{"compound": "monoclinic Ga₈Se₃S₅", "space_group": "Cm, #8", "method": "r²SCAN+D3(BJ)", "remark": "doubtful: it includes the strain energy of another functional's geometry", "GaSe–GaS mixing energy (P63/mmc endmembers as reference) [meV atom⁻¹]": 6.274}